formula; system; functional; remark; result
amorphous In-Ga-O with In:Ga = 1:2; O atom (bonded to 2 In and 1 Ga at 1.83 to 2.22 Å), quenched sample no. 3, free of defects; r2SCAN with semicore states; "such values missed their lab check; a learned potential made the glass"; quadrupole coupling C_Q of ¹⁷O 5.42 MHz
amorphous Ga-Zn-O with Ga:Zn = 1:5; "O atom (bonded to 4 Zn; to 5 Zn without the defect; 3.02 Å from the defect) at an O vacancy with one H 2.6 Å away (charge -1; as H on metal; the missing O was bonded to 1 Ga and 2 Zn; the metals nearest to the vacant site are Zn at 1.4 Å, Zn at 1.5 Å, Zn at 1.8 Å, Ga at 2.5 Å and Zn at 2.9 Å)"; r2SCAN; "such values missed their lab check; a learned potential made the glass; it may ionize in a larger cell; metals trap two of the electrons, and in HSE06 such forms are almost never as stable as charge +1; the sign means little, as η is near 1"; "quadrupole coupling C_Q of ¹⁷O -2.82 MHz; field-gradient asymmetry η 0.93"
amorphous In-Zn oxide (In:Zn = 1:5); "O atom (bonded to 4 Zn; 3.56 Å from the defect) at an O vacancy with one H 2.6 Å away (charge +1; as H on metal; the missing O was bonded to 1 In and 3 Zn; the metals nearest to the vacant site are Zn at 2.4 Å, Zn at 2.6 Å, Zn at 2.7 Å, In at 2.9 Å and Zn at 3.1 Å)"; HSE06 on r2SCAN geometries; "such values missed their lab check; a learned potential made the glass; includes a lasting rearrangement of the glass"; quadrupole coupling C_Q of ¹⁷O 1.49 MHz
a-InGaZnO (In:Ga:Zn = 3:1:1); "O atom (bonded to 4 In; 2.78 Å from the defect) at an O vacancy with one H 2.1 Å away (charge -1; as H on metal; the missing O was bonded to 1 In and 3 Zn; the metals nearest to the vacant site are Zn at 1.6 Å, Zn at 1.9 Å, In at 2.0 Å, Zn at 2.7 Å and Zn at 3.3 Å)"; r2SCAN; "such values missed their lab check; a learned potential made the glass; it may ionize in a larger cell; metals trap two of the electrons, and in HSE06 such forms are almost never as stable as charge +1"; "quadrupole coupling C_Q of ¹⁷O -2.97 MHz; field-gradient asymmetry η 0.89"
a-InGaZnO (In:Ga:Zn = 2:1:1); "O atom (bonded to 2 In, 1 Ga and 1 Zn; 2.79 Å from the defect) at an O vacancy with one H 3.7 Å away (charge -1; as H on metal; the missing O was bonded to 1 In, 1 Ga and 1 Zn; the metals nearest to the vacant site are In at 2.2 Å, In at 2.6 Å, Ga at 3.3 Å, Zn at 3.6 Å and Ga at 3.8 Å)"; HSE06 on r2SCAN geometries; "such values missed their lab check; a learned potential made the glass; it may ionize in a larger cell; metals trap two of the electrons, and in HSE06 such forms are almost never as stable as charge +1; includes a lasting rearrangement of the glass"; quadrupole coupling C_Q of ¹⁷O -1.26 MHz
amorphous Ga-Zn oxide (Ga:Zn = 2:1); "O atom (bonded to 1 Ga and 3 Zn; 2.31 Å from the defect) at an O vacancy (charge +2; the missing O was bonded to 2 Ga and 1 Zn; nearest metals Ga at 2.1 Å, Zn at 2.1 Å, Ga at 2.5 Å, Zn at 2.8 Å and Ga at 3.1 Å)"; HSE06 on r2SCAN geometries; "such values missed their lab check; a learned potential made the glass; includes a lasting rearrangement of the glass"; quadrupole coupling C_Q of ¹⁷O 4.03 MHz
a-InGaZnO (In:Ga:Zn = 2:3:1); O atom (bonded to 2 In, 1 Ga and 1 Zn at 1.84 to 2.25 Å), quenched sample no. 4, free of defects; r2SCAN with semicore states; "such values missed their lab check; a learned potential made the glass"; quadrupole coupling C_Q of ¹⁷O 1.90 MHz
amorphous Ga-Zn oxide (Ga:Zn = 1:1); "O atom (bonded to 1 Ga and 3 Zn; to 1 Ga and 2 Zn without the defect; 3.02 Å from the defect) at an O vacancy holding two H (charge 0; as two H on metals; the missing O was bonded to 2 Ga and 1 Zn; nearest metals Ga at 1.7 Å, Ga at 2.9 Å, Ga at 3.1 Å, Zn at 3.6 Å and Ga at 3.7 Å)"; r2SCAN; "such values missed their lab check; a learned potential made the glass; includes a lasting rearrangement of the glass"; "quadrupole coupling C_Q of ¹⁷O 3.14 MHz; field-gradient asymmetry η 0.70"
amorphous In-Ga-O with In:Ga = 1:1; O atom (bonded to 2 In and 1 Ga at 1.81 to 2.17 Å), quenched sample no. 6, free of defects; LAK on r2SCAN geometries; "such values missed their lab check; a learned potential made the glass"; quadrupole coupling C_Q of ¹⁷O 4.32 MHz
amorphous In-Zn oxide (In:Zn = 1:1); O atom (bonded to 2 In and 2 Zn at 1.91 to 2.42 Å), defect-free, quenched sample 7; LAK on r2SCAN geometries; "such values missed their lab check; a learned potential made the glass"; quadrupole coupling C_Q of ¹⁷O 2.47 MHz
amorphous In-Ga-O with In:Ga = 1:5; O atom (bonded to 3 Ga at 1.87 to 2.05 Å), quenched sample no. 8, free of defects; LAK on r2SCAN geometries; "such values missed their lab check; a learned potential made the glass"; quadrupole coupling C_Q of ¹⁷O 4.39 MHz
a-InGaZnO (In:Ga:Zn = 5:1:6); "O atom (bonded to 1 In and 3 Zn; 3.81 Å from the defect) at interstitial H (charge -1; as a hydroxyl; nearest metals Zn at 2.3 Å, Zn at 2.6 Å, In at 2.7 Å, In at 2.9 Å and In at 2.9 Å)"; LAK on r2SCAN geometries; "such values missed their lab check; a learned potential made the glass; it may ionize in a larger cell; metals trap two of the electrons, and in HSE06 such forms are almost never as stable as charge +1; includes a lasting rearrangement of the glass"; quadrupole coupling C_Q of ¹⁷O -2.64 MHz